First-principles data

orthorhombic intermetallic V₃Mo [Immm] was studied in MACE-MPA-0 (machine-learned potential), where its lowest optical phonon frequency at Γ (imaginary shown as negative) equals 205.5 cm^-1.
The (100) surface of Nb2PdSi2 [P4/mbm] (9.6 Å film) was studied in GGA-PBEsol, where its theoretical band-gap energy equals 0.0 eV.
Within GGA-PBEsol, trigonal intermetallic RuCu₂Al₆ [P3̄m1] is found to have a mean density of states in a window of roughly ±0.4 eV centred on EF of 0.392 states/eV per atom.
Within r2SCAN-L, a (001) film of ScAs (about 14 Å thick, with Lu for the outermost Sc) is found to have a mean density of states in a window of roughly ±0.2 eV centred on EF of 0.111 states/eV per atom.